a-SiO<sub>2</sub> (4.1 OH/nm²), C atom (in a molecule with no bond to the surface; bonded to H, O and C) of intact adsorbed benzaldehyde, coverage 0.69 per nm²; PBEsol ΔSCF on r²SCAN+rVV10 geometries (remark: its lab check passed, but had no case like this; one small patch, and a learned potential made the glass; the surface is metastable, as it has a lower form; at best metastable, as a reacted form is lower); C 1s XPS peak position on a binding-energy scale zeroed at the adsorbate-free surface's vacuum level and calibrated with one measured line 293.10 eV